First-principles data

crystal	space group	case	functional	remark	electron effective mass [electron masses]
Cl6Cs2RbY	Fm-3m	-	WC	-	1.13
AlGa2O6Sc	R3	biaxially strained by -2.25% in the (0001) plane, cell otherwise fixed	PBEsol	-	0.40
Ag2O21Ta8	C2/m	-	LAK	doubtful	1.87
O5Sb2	P21/c	-	r2SCAN	-	0.25